First-principles data

| compound | case | method | density of electronic states g(E) within roughly 0.2 eV on either side of the Fermi level [states/eV per atom] | energy relative to the P63/mmc phase [meV atom⁻¹] |
|---|---|---|---|---|
| hexagonal close-packed silver | starting from hexagonal close packing | SCAN | 0.277 | 1.69 |